First-principles data

We ran r2SCAN+rVV10 on an unsupported (100) nanosheet comprising 6 cationic layers of orthorhombic Pca21-ZrO2 (2 Dy_Zr (top cation layer) + 1 V_O per 1×2 cell, cell area 51 Å², clean slab, polar axis ∥ [001]) (remark: not checked against measurements; the doped film is only metastable) and found that its solution energy (taking up bixbyite Dy2O3 and giving off monoclinic ZrO2) is 0.216 eV per Dy and its change on doping in the vacuum-level step (face near the dopants minus far face) is -1.04 eV.

We ran r2SCAN on r2SCAN+rVV10 geometries on a free-standing (110) film of 6 cation layers cut from rutile (P42/mnm) TiO2 (2×1 cell, bare, doped with 2 Dy for Ti and 1 O vacancy per 38 Å² cell, dopants in the second cation layer) (remark: not checked against measurements) and found that its solution energy (taking up bixbyite Dy2O3 and giving off rutile TiO2) is 0.549 eV per Dy and its change on doping in the vacuum-level step (face near the dopants minus far face) is 0.27 eV.